formula, symmetry, system, theory, remark, result
the gas-phase dissociation Ir(SiH3)(CO)4⁺ → Ir(SiH3)(CO)3 + CO⁺, -, -, ωB97M-V//ωB97X-D3(BJ), not checked against measurements, dissociation energy at 0 K 7.53 eV
splitting of adsorbed CH2NH into adsorbed CH2N and one hydrogen adatom on the silicon-terminated (10-11) plane of hexagonal MoSi2, -, -, optB88-vdW//rev-vdW-DF2, the same calculation in rev-vdW-DF2 missed its lab check, activation barrier from the adsorbed reactant 1.33 eV; energy of the transition state relative to the gas-phase reactant -0.77 eV
La-doped wurtzite Zn0.67Mg0.33O with La on 12.5% of cation sites and charge-compensating vacancies on 6.25% of cation sites, -, "no applied stress, one SQS realization with cell contents Zn23Mg16La6O48", r2SCAN, the same calculation in r2SCAN+rVV10 missed its lab check, optical permittivity perpendicular to c 3.68; optical permittivity along c 3.71
non-crystalline In-Zn oxide of metal composition In:Zn = 1:1, -, "O atom (bonded to 1 In and 3 Zn; 3.10 Å from the defect) at an O vacancy holding one H (charge +1; as H on metal; the missing O was bonded to 1 In and 3 Zn; nearest metals Zn at 1.9 Å, In at 1.9 Å, Zn at 2.1 Å, Zn at 2.6 Å and Zn at 3.3 Å)", r2SCAN, such values missed their lab check; a learned potential made the glass, quadrupole coupling C_Q of ¹⁷O -1.36 MHz; field-gradient asymmetry η 0.22
wurtzite AlN with Ga on 16.7% of the cation sites and Gd on 16.7% of the cation sites, -, "stress-free, one quasi-random Al32Ga8Gd8N48 cell", HSE06, the same calculation in r2SCAN+rVV10 missed its lab check, optical permittivity perpendicular to c 4.85; optical permittivity along c 4.94
WSi2 (210), -, "C11b structure, unreconstructed, vicinal to (110)", PBEsol, not checked against measurements, work function 4.71 eV
2H-MoS2 (P63/mmc) with P on 2.08% of the S sites (7.7×10²⁰ cm⁻³), -, "bulk layered crystal, periodic array of neutral dopants, at the undoped r2SCAN+rVV10 lattice, no spin-orbit coupling", LAK on r2SCAN+rVV10 geometries, not checked against measurements, Fermi level below the valence band edge (undoped host with as many holes in rigid bands) 0.386 eV; density of states at the Fermi level (undoped host with as many holes in rigid bands) 3.3e+21 per eV per cm³
low-density amorphous InGaZnO4 (5.53 g/cm³), -, "O atom (bonded to 1 In and 3 Zn; to 2 In and 2 Zn without the defect; 2.71 Å from the defect) at interstitial H (charge +1; as a hydroxyl; nearest metals Zn at 2.3 Å, Ga at 2.4 Å, Zn at 2.8 Å, Zn at 2.9 Å and Zn at 3.1 Å)", LAK on r2SCAN geometries, "such values missed their lab check; a learned potential made the glass; the sign means little, as η is near 1", quadrupole coupling C_Q of ¹⁷O 2.92 MHz
zinc-blende GeSi, F-43m, Sb atom occupying a Ge lattice site, HSE06, a further charge may be stable; this method missed its lab check, highest stable charge 1 e; lowest stable charge 0.00 e
MoO(CH2CHCHCH2)* dissociation to Mo(CH2CHCHCH2)* + O* at the (110) surface of molybdenum, -, -, harmonic transition-state theory on RPBE//rev-vdW-DF2, "close to its periodic image, so may depend on the cell's size; no saddle was found on the path", log10 of the forward rate constant in s⁻¹ (200 °C) 7.2; log10 of the forward rate constant in s⁻¹ (300 °C) 8.4; log10 of the forward rate constant in s⁻¹ (400 °C) 9.3
H-covered Si(001)-2×1, -, "reaction Ga(CH3)3(g) + H* → Ga(CH3)2* + CH4(g) (exchange with a surface group; the two bonds swap partners) at a surface Si atom, 2.36 nm² cell", HSE06-D3(BJ)//r2SCAN+rVV10, not checked against measurements, "activation barrier (from the adsorbed state) 1.09 eV; transition-state energy (relative to the separated reactants) 0.54 eV; reverse barrier (from the adsorbed products) 1.78 eV; overall barrier (largest rise from any state to a later one, desorption included) 1.09 eV"
gaseous ZrEt4, -, name: tetraethylzirconium, binary-encounter-Bethe (BEB) theory on Hartree-Fock orbitals with an ωB97M-V threshold, not checked against measurements; Hartree-Fock's electronic state may differ from DFT's, peak total electron-impact ionization cross section 28.3 Å²; electron energy at the peak of the ionization cross section 71 eV
gaseous dicarbonyl(cyclopentadienyl)cobalt (CoCp(CO)2), -, "C atom (bonded to H, 2 C and Co; one of 5 alike), molecule in vacuo", PBEsol ΔSCF on r2SCAN+rVV10 geometries, -, "core-level C 1s binding energy (from the vacuum level, calibrated to one measured line) 291.00 eV; core-level C 1s binding-energy shift (relative to C bonded to 4 H in gaseous CH4) 0.16 eV"
the gas-phase dissociative ionization e⁻ + V(OMe)2 → V(OMe)⁺ + OCH3 + 2 e⁻, -, -, r2SCAN-D4//ωB97X-D3(BJ), not checked against measurements, thermochemical threshold energy at 0 K 11.13 eV
hydroxylated (101) face of α-cristobalite SiO2 with 4.9 OH nm⁻² present as single silanols, -, "band of the Si-O stretch of OH bonded to Si (mixed with the motion of the slab's own bonds; one mode per cell) at the reacting site after the step O-H* + Hf(OMe)4 → O-Hf(OMe)3* + MeOH, cell covering 1.6 square nanometres", r2SCAN+rVV10, not checked against measurements; the product may have lower forms, "infrared intensity (per cell, field normal to the surface) 35 km/mol"
CaCu4P2, P42/mnm, r2SCAN-relaxed structure, PBEsol, -, ballistic conductance per area (across the (001) plane) 0.342 ×10¹⁵ S/m²; ballistic conductance per area (across the (100) plane) 0.193 ×10¹⁵ S/m²; ballistic conductance per area (across the (110) plane) 0.199 ×10¹⁵ S/m²; ballistic conductance per area (across the (101) plane) 0.337 ×10¹⁵ S/m²; ballistic conductance per area (across the (111) plane) 0.326 ×10¹⁵ S/m²